amorphous SiO<sub>2</sub> with 4.1 OH/nm², band of the bend of OH bonded to Si (the lower in wavenumber of 2 such; 3 modes per cell) at the reacting site before the step O-H* + O-Ru(C5H5)* → (O)2Ru* + CpH (earlier: RuCp2 binds at O-H and loses Cp as CpH), cell area 1.5 nm² by GGA-PBEsol (remark: not checked against measurements; one small patch, and a learned potential made the glass) → infrared intensity (per cell, field normal to the surface) 87 km/mol
Si(100)-(2×1)-H phase with all dimers doubly occupied as H–Si–Si–H, band of the symmetric N-C stretch of CH3 bonded to N (2 modes per cell) at the reacting site after the step Si-H* + HfCp(NMe2)3 → Si-Hf(C5H5)(NMe2)2* + HNMe2, cell area 1.2 nm² by r2SCAN+rVV10 (remark: not checked against measurements; the product may have lower forms) → infrared intensity (per cell, field normal to the surface) 4.9 km/mol